Calculated properties

Ti4IrAg (space group P4/mmm), at 4 GPa | r2SCAN | lowest optical phonon frequency at Γ (imaginary shown as negative) 90.59 1/cm
In3Ga2P3Sb2 (space group R3m), +2% uniaxial strain along [1-100] | r2SCAN | mean transverse strain ε<sub>trans</sub> -0.473 %